DFT results

intermetallic Ti7VMo4Co4 in Fd-3m, far pair by AM05 -> density of states within about 0.4 eV of the Fermi level 0.884 states/eV per atom
lanthanum bismuth telluride (La4BiTe7) in P-4m2, neutral Te vacancy (V_Te) (site 1 of 5), 24-atom cell by N12 -> density of states within about 0.4 eV of the Fermi level 0.371 states/eV per atom
intermetallic Pd2AuAgSn4 in P2/m by mBEEF -> density of states within about 0.4 eV of the Fermi level 0.351 states/eV per atom
intermetallic HfPd2Ag in P4/mmm, Zr replacing Hf (Zr_Hf), 1 in 8 by HSE06 hybrid DFT -> density of states within about 0.4 eV of the Fermi level 0.278 states/eV per atom
Ga2Cu2Ni2TiHf in P-4m2, neutral Ga-on-Ti antisite (Ga_Ti), 32-atom cell by SG4 -> density of states within about 0.4 eV of the Fermi level 0.474 states/eV per atom
chromium phosphide (CrP) in C2/c by r2SCAN meta-GGA -> density of states within about 0.4 eV of the Fermi level 0.765 states/eV per atom
Fe8Pt in I4/mmm, neutral Pt-on-Fe antisite (next to 13 Fe and 1 Pt), 27-atom cell by HSE06 hybrid DFT -> density of states within about 0.4 eV of the Fermi level 0.359 states/eV per atom, spin polarisation near the Fermi level -34.85 %, net spin moment of the cell 70.5 μB, largest spin moment on one atom 3.228 μB
intermetallic CaScZn4 in F-43m, Lu replacing Sc (Lu_Sc), 1 in 4 by vdW-DF -> density of states within about 0.4 eV of the Fermi level 0.530 states/eV per atom
orthorhombic Co2Si, Fe replacing Si (Fe_Si), 12.5% Fe by r2SCAN meta-GGA -> density of states within about 0.4 eV of the Fermi level 0.699 states/eV per atom, spin polarisation near the Fermi level -29.38 %, net spin moment of the cell 16.16 μB, largest spin moment on one atom 2.858 μB
calcium nickel oxide (CaNi3O4) in Pm-3n, neutral Ni vacancy (V_Ni), 32-atom cell by optB88-vdW -> density of states within about 0.4 eV of the Fermi level 0.459 states/eV per atom, spin polarisation near the Fermi level -6.95 %, net spin moment of the cell 0.662 μB, largest spin moment on one atom 0.273 μB
Ni2SbTe3 in P-3m1 by HSE06 hybrid DFT -> density of states within about 0.4 eV of the Fermi level 0.405 states/eV per atom
intermetallic YNi2Al3 in P6/mmm, Si replacing Al (Si_Al) (site 1 of 2), 1 in 18 by DFT-LDA -> density of states within about 0.4 eV of the Fermi level 0.464 states/eV per atom
intermetallic Y3AuZn2 in P4/mmm by DFT (PBEsol) -> density of states within about 0.4 eV of the Fermi level 0.777 states/eV per atom
Ta2ZrSiC4 in P3m1, Hf replacing Zr (Hf_Zr), 1 in 4 by DFT (PBEsol) -> density of states within about 0.4 eV of the Fermi level 0.439 states/eV per atom
intermetallic Sc5Pt4Sn in P4/mmm, Zr replacing Sc (Zr_Sc) (site 3 of 3), 1 in 20 by r2SCAN meta-GGA -> density of states within about 0.4 eV of the Fermi level 0.631 states/eV per atom
RhBi4 in C2/m, neutral N interstitial, 30-atom cell by optB86b-vdW -> density of states within about 0.4 eV of the Fermi level 0.518 states/eV per atom
Ag4Sr2SbAs3 in P-4m2, neutral As vacancy (V_As) (8-fold site), 30-atom cell by r2SCAN meta-GGA -> density of states within about 0.4 eV of the Fermi level 0.232 states/eV per atom
titanium copper antimonide (Ti5CuSb2) in C2/c, Li replacing Cu (Li_Cu), 1 in 4 by HSE06 hybrid DFT -> density of states within about 0.4 eV of the Fermi level 0.691 states/eV per atom
yttrium rhodium platinum silicide (YRhPtSi2) in Cmme, Lu replacing Y (Lu_Y), 1 in 6 by DFT (PBEsol) -> density of states within about 0.4 eV of the Fermi level 0.358 states/eV per atom
Zr3Hf2C2N3 in Cm, neutral Zr-on-Hf antisite (Zr_Hf) (next to 6 N), 30-atom cell by SCAN+rVV10 -> density of states within about 0.4 eV of the Fermi level 0.222 states/eV per atom
6R-CaSi2 in R-3m by revTPSS -> density of states within about 0.4 eV of the Fermi level 0.185 states/eV per atom
TaMnGa2 in P4/mmm by DFT (PBEsol) -> density of states within about 0.4 eV of the Fermi level 0.529 states/eV per atom, spin polarisation near the Fermi level -4.20 %, largest spin moment on one atom 2.763 μB
intermetallic TiAg5 in P4/mmm by DFT (PBEsol) -> density of states within about 0.4 eV of the Fermi level 0.634 states/eV per atom
intermetallic Ca3PdAg2 in P4/mmm, neutral Ag vacancy (V_Ag), 24-atom cell by HISS -> density of states within about 0.4 eV of the Fermi level 0.448 states/eV per atom
intermetallic Sr2IrAuIn4 in Pm by r2SCAN+SOC -> density of states within about 0.4 eV of the Fermi level 0.448 states/eV per atom
barium lanthanum bismuth selenide (Ba7LaBi2Se4) in Pm, close pair by r2SCAN meta-GGA -> density of states within about 0.4 eV of the Fermi level 0.675 states/eV per atom, interaction energy of the pair (negative for attraction) -0.164 eV
intermetallic ScRhAu2 in P4/mmm, Nb replacing Sc (Nb_Sc), 1 in 8 by DFT (PBEsol) -> density of states within about 0.4 eV of the Fermi level 0.397 states/eV per atom
intermetallic Ca2Zn2In in P4/mbm, Ag replacing In (Ag_In), 1 in 6 by DFT-LDA -> density of states within about 0.4 eV of the Fermi level 0.614 states/eV per atom
hafnium cobalt germanide (Hf4Co7Ge6) in Im-3m, vanadium replacing Co (6-fold site), 14.3% V by HSE06 hybrid DFT (remark: doubtful: the average over energy may be far from the value at the Fermi level itself, and can even change the other way) -> density of states within about 0.4 eV of the Fermi level 0.482 states/eV per atom
β-Mn-type Ag2Pd3S, neutral S-on-Pd antisite (S_Pd), 24-atom cell by MS-PBEl -> density of states within about 0.4 eV of the Fermi level 0.318 states/eV per atom
intermetallic Ta2RuPt in I4/mmm, Mo replacing Ru (Mo_Ru), 1 in 8 by mBEEF -> density of states within about 0.4 eV of the Fermi level 0.747 states/eV per atom
platinum nickel silicide (PtNi3Si4) in P2_1/m by DFT (PBEsol) -> density of states within about 0.4 eV of the Fermi level 0.281 states/eV per atom